Simulation summary

BaMnO2 (No. 11) was studied in r2SCAN+U, where its maximum magnetic moment on an individual atom equals 3.64 μB, its Js equals 0.00 T and its energy by which FM order is favored over the best competing order equals -206 meV per magnetic atom.